crystal, space group, functional, remark, net spin moment [μB per atom]
cerium beryllium carbide CeBe2C2, "Fddd, orthorhombic", GGA-PBE, -, 0.02
FeRhPdSn, I-4m2, r²SCAN, -, 0.87
La2TaSbO8, "P-1, triclinic", HSE, -, 0.00
MnAl2O5, C2/c, r2SCAN+U, the magnetic order is undecided, 0.38
yttrium thorium boride YThB8, "Cmmm, orthorhombic", r²SCAN, -, 0.00
LiBa2O2Br, "I4/mmm, tetragonal", r2SCAN+rVV10, -, 0.00
rhombohedral beta-CuSCN, -, r²SCAN, -, 0.00
lutetium copper magnesium sulfide LuCuMgS3, "Cmcm, orthorhombic", r²SCAN, -, 0.00